When the initial uptake of bis(cyclopentadienyl)ruthenium after the inhibitor aniline (100 Pa; a layer with a one-molecule gap in each cell wherever it stays) on bare Ru(0001) versus amorphous SiO2 with 4.1 OH per nm² (precursor at 10 Pa) is calculated with transition-state theory on r²SCAN+rVV10 (no better than guessing on published processes) (remark: this method missed its lab check on sticking probabilities; first steps on ideal surfaces, not a film's selectivity; one patch of a glass that a learned potential made; the slab has a lower form; this approach missed its lab check on selectivity; uptake on Ru(0001) may be too high), the log10[uptake rate on Ru(0001) / uptake rate on SiO₂] at 150 °C is 18.2, the log10[uptake rate on Ru(0001) / uptake rate on SiO₂] at 250 °C is 14.6 and the log10[uptake rate on Ru(0001) / uptake rate on SiO₂] at 350 °C is 12.2.